First-principles data

r2SCAN run on amorphous InGaZnO4 of low density (5.53 g/cm³), In atom (neighbours O at 2.03, 2.05, 2.22, 2.26, 2.27 and 2.60 Å; nearest metal Zn at 3.13 Å; 4.59 Å from the defect) at an O vacancy holding one H (charge 0; as H on metal; the missing O was bonded to 2 In and 1 Ga; nearest metals In at 1.7 Å, In at 2.1 Å, Ga at 2.9 Å, Zn at 3.0 Å and Ga at 3.1 Å) (remark: not checked against measurements; a learned potential made the glass; it may ionize in a larger cell; this method's Ga and In couplings were 30 to 70% too small in two measured radicals; the isotropic part lacks core polarization; this form is never the stable one in HSE06) finished: isotropic ¹¹⁵In hyperfine coupling = 89.4 MHz, principal ¹¹⁵In hyperfine value (smallest in size) = 88.7 MHz, principal ¹¹⁵In hyperfine value (middle in size) = 89.1 MHz, principal ¹¹⁵In hyperfine value (largest in size) = 90.5 MHz